Simulation summary

## amorphous form of InGaZnO4, O atom (bonded to 1 In, 1 Ga and 2 Zn; 3.02 Å from the defect) at an O vacancy holding one H (charge -1; as H on metal; the missing O was bonded to 1 In and 3 Ga; nearest metals Ga at 2.0 Å, Ga at 2.2 Å, Ga at 2.5 Å, In at 2.5 Å and In at 2.9 Å)
r²SCAN results
remark: not checked against measurements; a learned potential made the glass; metals trap two of the electrons, and in HSE06 such forms are almost never as stable as charge +1; without the cell's charged background, about 0.2 eV higher per unit of positive charge; with the core hole its sign may differ
initial-state oxygen 1s core-electron binding energy minus its mean value in the film without defects: -0.18 eV
initial-state O 1s core-level binding energy shift relative to the same atom in the defect-free structure: 0.07 eV